{"formula": "reaction MoCp(CO)2(NO)* → Mo(CO)2(NO)* + (Cp)* on Mo(110) precovered with 1.1 (Cp) per nm²", "case": "supercell area of 1.75 nm²", "xc": "harmonic transition-state theory on optB88-vdW//rev-vdW-DF2", "remark": "the same calculation in rev-vdW-DF2 missed its lab check on clean surfaces' barriers; DFT didn't follow the whole path; may be too fast, as any rise to the separated fragments isn't counted", "log10 of the unblocked reaction probability per gas-surface encounter at 300 °C (no blocking by the layer)": 0.0}
{"formula": "reaction Ru(PhEt)(chd)* → Ru(PhEt)* + chd* on Ru(0001) precovered with 1.3 PhEt per nm²", "case": "1.59 nm² cell, PhEt: ethylbenzene, chd: 1,3-cyclohexadiene", "xc": "harmonic transition-state theory on r²SCAN+rVV10//rev-vdW-DF2", "remark": "the same calculation in rev-vdW-DF2 missed its lab check on clean surfaces' barriers; the path may rise further; any barrier to entering the layer is left out; only an estimate, as no saddle converged; may be too fast, as any rise to the separated fragments isn't counted", "log10 of the unblocked reaction probability per gas-surface encounter at 300 °C (no blocking by the layer)": 0.0}